a-In-Zn-O (cation ratio In:Zn = 1:3), Zn atom (bonded to 4 O; to 5 O without the defect; 2.60 Å from the defect) at an O vacancy holding one H (charge +1; as H on metal; the missing O was bonded to 2 In and 2 Zn; nearest metals Zn at 1.8 Å, In at 2.2 Å, In at 2.4 Å, Zn at 2.6 Å and Zn at 3.0 Å)
functional: HSE06 on r2SCAN geometries
remark: such values missed their lab check; a learned potential made the glass
⁶⁷Zn quadrupole coupling constant (C_Q): 23.4 MHz

K adatom on a free-standing 1T-PtS2 monolayer with a nearest-neighbour S divacancy across the layer, one vacancy in the top and one in the bottom face, TS for passing through the sheet
functional: r2SCAN+rVV10
energy penalty for distorting the sheet: 3.33 eV